At the r2SCAN+rVV10 level, NiRh4Bi5 (space group P-6m2, no. 187) shows a cell volume per atom of 20 A^3/atom.
According to HSE06, Fe2GeO5 (space group Pbam, no. 55) has a computed minimum vertical gap between the valence and conduction bands of 3.74 eV and a crystal density of 4.41 g cm⁻³.
According to r2SCAN+rVV10, ZrRuP2 (space group P6_3/mmc, no. 194) (remark: the magnetic order is undecided) has a largest local moment of 0.20 μ_B, a saturation magnetization of 0.01 T, an absolute spin polarisation at the Fermi level of 17 % and an energy gain of the FM state over the most stable alternative spin configuration of 3 meV per magnetic atom.
According to r2SCAN+DMFT at 600 K with J = 0.7 eV and a fixed double counting, monoclinic tricobalt tetraselenide (j: 0.7, double counting: fixed, bands: r2scan, kelvin: 600) has a percentage of magnetic-ion-derived states at the poorer edge of the DMFT gap Eg, reported as 0 if Eg is zero or set by a wide band of 0.00 %.
At the r2SCAN+U level, CoZrRuO6 (space group P312, no. 149) shows an E_f of -2.0 eV per atom.
At the PBEsol level, Li4MgTiGa2 (space group P-4m2, no. 115) shows a bulk modulus K of 46 GPa.
At the r2SCAN level, Y4MoFe7Si8 (space group C2, no. 5) shows a G of 71 GPa and a Young's modulus (Y) of 179 GPa.
According to derived from diffusion Monte Carlo on cohesion (with LDA's fixed nodes) and from the RPA on formation and cohesion (on r2SCAN's orbitals), C3H (space group R-3m, no. 166) has a RPA underestimation of the cohesive energy of 0.41 eV per atom.
At the r2SCAN level, Ba3SnO (space group Cmcm, no. 63) shows a magnetic moment per atom of 0.0 Bohr magnetons per atom.
At the r2SCAN level, Ba2NiC2 (space group P-3m1, no. 164) shows a crystal density of 5.20 g cm⁻³, a cohesive energy of 4.93 eV per atom and a DOS at the Fermi level of 0.458 per eV per atom.
At the r2SCAN level, ThVO4 (space group I4_1/amd, no. 141) shows a bulk modulus K of 163 GPa.
At the r2SCAN+rVV10 level, tellurium disulfide (space group C2, no. 5) (no spin) shows a cell volume per atom of 27 A^3/atom.